Simulation summary

With HSE06 (relaxed in HSE06), we obtain for F_i defect in amorphous In-Ga-Zn oxide, cation ratio In:Ga:Zn = 1:2:1 (fluoride site at q = -1, bond lengths F–Zn 2.05 and 2.14 Å, F–In 2.38 Å, E_F at the CBM, relative to ½F2) (remark: a learned potential made the glass; not checked against measurements; one site in one model) a formation energy in charge state -1 of -3.28 eV.
Calculations on O_i defect in amorphous In-Ga-Zn oxide, cation ratio In:Ga:Zn = 2:1:3 (at a site where it rests at charge 0 as a peroxide ion, with O bonded to Zn at 1.99 Å, Zn at 2.01 Å, Zn at 2.41 Å, and O bonded to Zn at 2.05 Å, Zn at 2.18 Å, In at 2.27 Å, Fermi level at the conduction band minimum, against ½O2) with r²SCAN (remark: a learned potential made the glass; not checked against measurements, and a related check on crystals missed; one site in one model; includes a lasting rearrangement of the glass) yield a formation energy in charge state 0 of 0.71 eV and a formation energy in charge state -2 of -0.06 eV.